Computed values

PBE run on defect chalcopyrite CdGa2Te4 (I-4) finished: bulk modulus K = 25 GPa
PET-OMat-S (machine-learned potential) run on CoNi3GeSi3 (#6) finished: bulk modulus K = 164 GPa
SevenNet-0 (machine-learned potential) run on MgZn3Se4 (P3m1) finished: bulk modulus K = 54 GPa
PET-OMat-S (machine-learned potential) run on PtNiGeSi (Pm) finished: bulk modulus K = 151 GPa